Computed values

Task: estimate the r2SCAN+rVV10 result for the reaction SiCl2* → SiCl* + Cl* (decomposition of an adsorbed fragment; the group's Cl moves to a surface Ge atom that is bonded to its site) bridging neighbouring atoms of two dimers in one row (Si and Si) on otherwise clean Si0.5Ge0.5(001)-2×1, strained to the lattice of Si (−2.0%) (2.36 nm² cell) (remark: one random arrangement of the alloy; the reference surface relaxed to a lower form).
Answer: interatomic distance of the newly created Cl-Ge bond in the reaction product 2.19 Å

Q: What does DD-PBE0 on HSE06 geometries give for Asᵢ in zinc-blende GaAs (charge 0, spin 1/2, about Cs symmetry, nucleus: As with 4 Ga at 2.44 to 2.48 Å, 3.24 Å from the atom with the most spin, mean of 2 alike)?
A: The eQV_zz/h at the ⁷⁵As nucleus is 11.2 MHz and the net spin within the atom's Voronoi cell is 0.034 electrons.

Q: What does HSE06 (relaxed in HSE06) give for oxygen vacancy in amorphous In–Ga–Zn–O (In:Ga:Zn = 2:1:3) (N = 162 atoms, sample 1) (remark: a learned potential made the glass; not checked against measurements; the RPA puts such levels lower in energy)?
A: The energy of the conduction band minimum relative to the (+2/0) transition level, between each charge state's most favourable site is -0.63 eV.

Task: estimate the collision-limit rate theory on ωB97M-V//ωB97X-D3(BJ) result for the gas-phase ligand exchange CoCp(CO)2 + AlH3 → CoH(CO)2 + AlH2Cp (remark: not checked against measurements; no saddle was found, and the real rate may be far lower; one step's saddle wasn't found in DFT; needs a change of spin, so may be far slower).
Answer: upper limit on log10 of the high-pressure limiting rate coefficient in cm³ molecule⁻¹ s⁻¹ for the triplet channel at 100 °C -21.8, upper limit on log10 of the high-pressure limiting rate coefficient in cm³ molecule⁻¹ s⁻¹ for the triplet channel at 200 °C -18.4, upper limit on log10 of the high-pressure limiting rate coefficient in cm³ molecule⁻¹ s⁻¹ for the triplet channel at 300 °C -16.1 and upper limit on log10 of the high-pressure limiting rate coefficient in cm³ molecule⁻¹ s⁻¹ for the triplet channel at 400 °C -14.5

Q: What does rev-vdW-DF2 give for AlHCp adsorbed on Al/Co-terminated CoAl(110)?
A: The net Bader charge of the adsorbate is -0.28 e, the ΔWF on adsorption, 0.91 nm² per adsorbate is -1.11 eV and the wavenumber of the stiffest harmonic adsorbate mode is 3040 1/cm.

Q: What does HSE06 on r2SCAN geometries give for a Zn atom (bonded to 4 O at 1.91 to 2.11 Å) in amorphous oxide with a metal composition of In:Ga:Zn = 1:3:6 (pristine structure from quench run 2) (remark: such values missed their lab check; a learned potential made the glass; the sign means little, as η is near 1)?
A: The electric quadrupole interaction constant C_Q(⁶⁷Zn) is -18.9 MHz.

Q: What does HSE06 on r2SCAN geometries give for an In atom (with a share of the trapped electrons; neighbours O at 2.13, 2.15, 2.19 and 2.35 Å; nearest metal In at 3.10 Å; 1.92 Å from the defect) at an O vacancy (charge 0; the missing O was bonded to 2 In and 2 Zn; nearest metals In at 1.6 Å, In at 1.9 Å, Zn at 2.4 Å, Zn at 3.1 Å and Ga at 3.6 Å) in amorphous InGaZnO₄ with a low mass density of 5.53 g cm⁻³ (remark: such values missed their lab check, which had only other elements; a learned potential made the glass)?
A: The C_Q (e²qQ/h) of ¹¹⁵In is -101 MHz and the quadrupolar asymmetry parameter η_Q is 0.62.

Task: estimate the HSE06 result for extra H atom at an interstitial site near the amorphous HfO₂/amorphous InGaZn₄O₇ interface (depth of 5.8 Å in amorphous InGaZn₄O₇ from interface 1, 1 O neighbor(s) in charge state +1, 1 In neighbor(s) in charge state -1) (remark: one site in one model; one charge is only metastable; the glass itself may hold the carrier; this method missed its lab check; includes rebonding).
Answer: total mass-weighted displacement, +1/-1 9.3 amu^½ Å

Q: What does r²SCAN give for SiO₂ (P3₁21, #152) (α-quartz phase, tensile loading in the [0001] direction, remaining stresses relaxed to zero)?
A: The min. phonon freq. (30% tensile strain, small-supercell q-points, excl. Γ acoustic modes, imaginary if < 0) is 2.27 THz, the min. phonon freq. (42.5% tensile strain, small-supercell q-points, excl. Γ acoustic modes, imaginary if < 0) is 2.28 THz and the min. phonon freq. (45% tensile strain, small-supercell q-points, excl. Γ acoustic modes, imaginary if < 0) is 2.13 THz.

Q: What does DD-r2SCAN give for Sb on N's site in β-Si3N4 (P63/m) (on the N site with 3 Si neighbours at a mean 1.74 Å, net spin 0 μB at charge -2 and 1 μB at charge -3) (remark: it has rearranged away from the named sites; one charge is never the lowest (negative U); such barriers missed their lab check, and real ones can be far lower)?
A: The E_b,n (classical, CC diagram, q = -2 before capture) is 0.00 eV and the Marcus activation energy for electron capture by the defect in charge state -2 is 0.00 eV.

Task: estimate the a collision-limit estimate on ωB97M(2)//PBE0-D3(BJ) result for the gas-phase reaction Ti(NMe2)3(OH) → Ti(NMe2)2(OH) + NMe2 (remark: not checked against measurements).
Answer: log10(k∞,max/s⁻¹) at 200 °C -16.5, log10(k∞,max/s⁻¹) at 300 °C -10.2 and log10(k∞,max/s⁻¹) at 400 °C -5.7

Task: estimate the r2SCAN+rVV10 result for h-BN monolayer, free-standing, with a 21.8° tilt grain boundary of 5- and 7-membered rings with like-atom B-B bonds, and one Mo atom (landing site for approach from below).
Answer: Bader charge of Mo 0.21 e, atomic moment of molybdenum by Hirshfeld analysis 5.32 μB, total spin moment M_tot 6 μB and closest Mo–B distance 2.65 Å

Q: What does harmonic transition-state theory on rev-vdW-DF2 give for cleavage of fluorine from surface-bound SiFI₃, with SiI₃ and F both staying adsorbed, on tetragonal MoSi₂(112) terminated by silicon (remark: this method missed its lab check on barriers; the path may rise further; a lower path, on which other bonds change too, may exist; the barrier may be far too high, as the path may not begin at the reactant's lowest pose; only an estimate, as no saddle converged)?
A: The log10 of the site-normalized backward rate constant in s⁻¹ at unit coverages, 300 °C is -7.3 and the base-10 logarithm of the reactive sticking coefficient at 300 °C is -6.1.

Q: What does r2SCAN molecular dynamics give for one impact of a neutral 50 eV Ar atom on bare Si(100), with buckled dimers (p(2×2)) (incident at 30° from the normal, on a line that passes 0.40 Å from Si 0.7 Å below the top and 1.33 Å from Si 1.4 Å below the top, slab at 0 K) (remark: the slab is thin for this impact; one trajectory, not a mean)?
A: The maximum depth d_max of Ar below the topmost host atom (negative above it) is -0.04 Å.

Q: What does r2SCAN+rVV10 give for Co(EtCp)2 adsorbed on hydroxylated α-Al2O3(0001), with 15.3 bridging OH per nm² (molecularly adsorbed at 0.73 per nm²)?
A: The min. nonbonded d(H···O), H in adsorbate, O in surface is 2.30 Å, the maximum adsorption-induced Co–C bond length change is 0.037 Å and the maximum adsorption-induced C–C bond length change is 0.017 Å.

Q: What does r2SCAN+rVV10 give for an N atom (bonded to 2 C and Zr; one of 3 alike) of gaseous (cyclopentadienyl)tris(dimethylamido)zirconium (ZrCp(NMe2)3) (single molecule in vacuum)?
A: The r(N-C) is 1.45 Å and the r(N-Zr) is 2.06 Å.

Q: What does LDA on r2SCAN+rVV10 geometries give for Co in place of Zn at the 180° domain wall on (21-30) in wurtzite ZnO (an IDB* with a kink every 2½ cells, whose step moves those kinks, charge 0, one defect per 89 Å² of wall) (remark: not checked against measurements; one structure has almost no gap)?
A: The defect binding energy at the domain wall, where positive values favor binding is 0.036 eV and the defect energy offset between the two domains, magnitude is 0.000 eV.

Task: estimate the r²SCAN result for an In atom (bonded to 6 O; 3.68 Å from the defect) at an O vacancy holding two H (charge 0; as two H on metals; the missing O was bonded to 4 In; nearest metals In at 2.1 Å, In at 2.2 Å, In at 2.7 Å, In at 3.0 Å and In at 3.5 Å) in a-InZnO (In:Zn = 2:1) (remark: not checked against measurements; a learned potential made the glass; the structure isn't a minimum in HSE06; with the core hole its sign may differ).
Answer: initial-state In 1s core-level binding energy shift relative to the In average in the defect-free film -0.05 eV and In 1s binding energy shift in the initial-state approximation, relative to the same atom without the defect -0.09 eV

Q: What does harmonic transition-state theory on r2SCAN+rVV10//rev-vdW-DF2 give for CH₂CHC(O)CHCCHC* → CH₂CHCO* + CHCCHC* on Rh(111) (remark: the same calculation in rev-vdW-DF2 missed its lab check on barriers; the slab's lower magnetic state isn't used)?
A: The log10 k_fwd (s⁻¹) at 200 °C is 1.7, the log10 k_fwd (s⁻¹) at 300 °C is 3.8, the log10 k_fwd (s⁻¹) at 400 °C is 5.2 and the log10 of the site-normalized backward rate constant in s⁻¹ at unit coverages, 300 °C is 4.6.

Task: estimate the PBEsol result for tetragonal P42/nmc Hf₀.₅Zr₀.₅O₂ with Be substituting 3.12% of the cation sites and charge-compensating vacancies on 1.56% of the O sites (on a (001) polar-phase template at 0% epitaxial strain, in its own energetically favored orientation, one Zr₁₆Hf₁₅BeO₆₃ quasirandom configuration) (remark: not checked against measurements; the tetragonal cell is distorted, and is tetragonal only on average).
Answer: smallest pseudocubic lattice constant 5.033 Å, intermediate pseudo-cubic cell parameter 5.061 Å and longest pseudocubic lattice constant 5.237 Å

Task: estimate the LAK result for Re3As7 (Im-3m) (r2SCAN structure).
Answer: average carrier speed at the Fermi level 1.97 ×10⁵ m/s

Task: estimate the r2SCAN+rVV10 result for an O vacancy near the interface of amorphous SiO2 on monolayer MoS2 (2.5 Å into the amorphous SiO2 from interface 1, total charge 0, reaction: Si-Si + H2O → Si-OH + H-Si) (remark: one path at one site in one model; the reactants have a lower arrangement; only H's modes are counted; not checked against measurements).
Answer: ZPE(TS) − ZPE(initial state), H isotope -0.129 eV, ZPE(TS) − ZPE(initial state), D isotope -0.091 eV, change in reverse barrier height due to zero-point energy, H case -0.056 eV, ZPE(transition state) − ZPE(final state) for deuterium -0.039 eV, ΔZPE of reaction for H -0.074 eV and zero-point energy correction to the reaction energy, with deuterium -0.052 eV

Q: What does rev-vdW-DF2//r2SCAN+rVV10 give for the etch step CH3F(g) → CH3 (on 1 O) + F (on 1 Zr) (CH3F breaking its C-F bond) on ZrO₂(1̄11) (monoclinic phase, bare surface) (simulation cell with a 1.33 nm² cross-section parallel to the surface) (remark: not checked against measurements)?
A: The activation barrier relative to the adsorbed state is 1.41 eV, the relative energy of the transition state, with the separated reactants as zero is 0.81 eV and the energy barrier for the back reaction is 2.56 eV.

Q: What does scalar-relativistic ωB97M-V give for an isolated H⁰–P⁰ atom pair (head-on approach along the lowest potential curve found, at the stated c.m. energy) (remark: not checked against measurements)?
A: The minimum approach distance at an energy of 1 eV is 0.986 Å, the minimum approach distance at an energy of 3 eV is 0.927 Å, the minimum approach distance at an energy of 10 eV is 0.799 Å, the minimum approach distance at an energy of 30 eV is 0.626 Å, the minimum approach distance at an energy of 100 eV is 0.401 Å and the minimum approach distance at an energy of 300 eV is 0.228 Å.